Simulation summary

SnS2O7 (space group P21, #4); PBE; E_form: -1.27 eV/atom
LiSbSe2 (space group Pnnm, #58); r²SCAN+rVV10; volume per atom: 23.1 Å3/atom
SrCoRhSi2 (space group P4/nmm); r²SCAN; E_form: -0.71 eV/atom
ZnSO4 (space group I-42m, #121); HSE06; calculated direct gap Eg^dir: 6.98 eV
rhombohedral BaBiO3; r²SCANh; E_form: -1.96 eV/atom
Li2CrO3 (space group Immm, #71); r²SCAN+U; volume per atom: 8.1 Å3/atom
Cs5BaAs2I (space group Cccm, #66); PBE; volume per atom: 54.4 Å3/atom
Na2CuAuBr6 (space group P1, #1); r²SCAN; net spin moment: 0.00 Bohr magnetons per atom
Cs2Mg2Te3 (space group C2/m, #12); HSEsol; E_form: -1.16 eV/atom
RuTe2 (space group P-3m1); r²SCAN+rVV10; net spin moment: 0.00 Bohr magnetons per atom
Mn2CrO6 (space group P42/mnm, #136); r²SCAN+U; volume per atom: 9.3 Å3/atom
NaBi3O6 (space group C2/m, #12); rev-vdW-DF2; volume per atom: 18.4 Å3/atom
YCoCl6 (space group R3, #146); r²SCAN+rVV10; crystallographic density Dx: 3.07 g/cm^3; E_coh: 3.92 eV/atom
Li4Fe3O7 (space group C2/m, #12); r²SCAN+U; volume per atom: 8.6 Å3/atom
ZnBe2N2 (space group P42/nmc); r²SCAN; net spin moment: 0.00 Bohr magnetons per atom
Li2La (space group Fd-3m, #227); r²SCAN; crystallographic density Dx: 3.17 g/cm^3; E_coh: 2.26 eV/atom